When Sn4CuCo3Ag2Ni6 (space group Cm) is calculated with hybrid DFT (HSE06) (remark: doubtful: it includes the strain energy of another functional's geometry), the energy of mixing from Ni3AgCu2Sn2 and Ni3AgCo2Sn2 in the Pm structure is 5.343 meV/atom.